Computed values

Zr3PtAl3Ge2 (P-62m); r²SCAN; V_zz(Pt): -4.22 ×10²¹ V/m²; asymmetry parameter of the electric field gradient at Pt: 0.00
SnHgRb2Te4 (#121); r2SCAN+rVV10; V_zz(Hg): -5.76 ×10²¹ V/m²; asymmetry parameter of the electric field gradient at Hg: 0.00
skutterudite Pt4CeGe12; r²SCAN; V_zz(Pt): 6.63 ×10²¹ V/m²; asymmetry parameter of the electric field gradient at Pt: 0.03
Au2SbTe (#166); r²SCAN; V_zz(Au): 0.08 ×10²¹ V/m²; asymmetry parameter of the electric field gradient at Au: 0.00; magnitude of the Au quadrupole coupling constant: 1.04 MHz; Au NQR frequency ν_NQR (highest line): 0.518 MHz
AuPt3Sc4 (#166); r²SCAN; V_zz(Au): -0.47 ×10²¹ V/m²; asymmetry parameter of the electric field gradient at Au: 0.00; magnitude of the Au quadrupole coupling constant: 6.24 MHz; Au NQR frequency ν_NQR (highest line): 3.12 MHz
Al3PtMg3Si2 (#189); r²SCAN; V_zz(Pt): 10.7 ×10²¹ V/m²; asymmetry parameter of the electric field gradient at Pt: 0.00
AuCuGe (#129); r²SCAN; V_zz(Au): -8.10 ×10²¹ V/m²; asymmetry parameter of the electric field gradient at Au: 0.00
Pt6RhLa2B (#166); r²SCAN; V_zz(Pt): -24.6 ×10²¹ V/m²; asymmetry parameter of the electric field gradient at Pt: 0.29
PtIrLa2 (#38); r²SCAN; V_zz(Ir): 10.2 ×10²¹ V/m²; asymmetry parameter of the electric field gradient at Ir: 0.01; magnitude of the Ir quadrupole coupling constant: 201 MHz; Ir NQR frequency ν_NQR (highest line): 100 MHz; V_zz(Pt): 18.4 ×10²¹ V/m²; asymmetry parameter of the electric field gradient at Pt: 0.31
AuCuTiHf (#99); r²SCAN; V_zz(Au): -16.5 ×10²¹ V/m²; asymmetry parameter of the electric field gradient at Au: 0.00; magnitude of the Au quadrupole coupling constant: 218 MHz; Au NQR frequency ν_NQR (highest line): 109 MHz
In3HgBa (#107); r²SCAN; V_zz(Hg): -7.10 ×10²¹ V/m²; asymmetry parameter of the electric field gradient at Hg: 0.00
CuPt2Ti (#59); r²SCAN; V_zz(Pt): -10.2 ×10²¹ V/m²; asymmetry parameter of the electric field gradient at Pt: 0.34
ScPt (Pnma); r²SCAN; V_zz(Pt): -18.1 ×10²¹ V/m²; asymmetry parameter of the electric field gradient at Pt: 0.40
Sn3PtLa2 (#25); r²SCAN; V_zz(Pt): 25.4 ×10²¹ V/m²; asymmetry parameter of the electric field gradient at Pt: 0.53
NiTl2I2Cl2 (#69); r2SCAN+U+rVV10; V_zz(I): 25.8 ×10²¹ V/m²; asymmetry parameter of the electric field gradient at I: 0.01; magnitude of the I quadrupole coupling constant: 428 MHz; I NQR frequency ν_NQR (highest line): 129 MHz; V_zz(Cl): 8.75 ×10²¹ V/m²; asymmetry parameter of the electric field gradient at Cl: 0.50
OsCd3Na3O8 (#166); r²SCAN; V_zz(Os): 14.8 ×10²¹ V/m²; asymmetry parameter of the electric field gradient at Os: 0.00; magnitude of the Os quadrupole coupling constant: 308 MHz; Os NQR frequency ν_NQR (highest line): 154 MHz
Ga4AuPt2 (#12); r²SCAN; V_zz(Pt): -23.6 ×10²¹ V/m²; asymmetry parameter of the electric field gradient at Pt: 0.05; V_zz(Au): -35.7 ×10²¹ V/m²; asymmetry parameter of the electric field gradient at Au: 0.03; magnitude of the Au quadrupole coupling constant: 472 MHz; Au NQR frequency ν_NQR (highest line): 236 MHz
BaSrAuAl (R3m); r2SCAN+rVV10; V_zz(Au): 27.7 ×10²¹ V/m²; asymmetry parameter of the electric field gradient at Au: 0.00; magnitude of the Au quadrupole coupling constant: 367 MHz; Au NQR frequency ν_NQR (highest line): 183 MHz
In3PtRh2La3 (#189); r²SCAN; V_zz(Pt): 4.76 ×10²¹ V/m²; asymmetry parameter of the electric field gradient at Pt: 0.00
ZnAuHf4N2 (#187); r²SCAN; V_zz(Au): -57.5 ×10²¹ V/m²; asymmetry parameter of the electric field gradient at Au: 0.00; magnitude of the Au quadrupole coupling constant: 760 MHz; Au NQR frequency ν_NQR (highest line): 380 MHz
In2PtPdCa (#129); r²SCAN; V_zz(Pt): -10.1 ×10²¹ V/m²; asymmetry parameter of the electric field gradient at Pt: 0.00
PtLaCa2Ba (#123); r²SCAN; V_zz(Pt): 39.9 ×10²¹ V/m²; asymmetry parameter of the electric field gradient at Pt: 0.00
PtRu2La5 (#140); r²SCAN; V_zz(Pt): -10.5 ×10²¹ V/m²; asymmetry parameter of the electric field gradient at Pt: 0.00
PtCo3 (#25); r²SCAN; V_zz(Pt): -5.11 ×10²¹ V/m²; asymmetry parameter of the electric field gradient at Pt: 0.07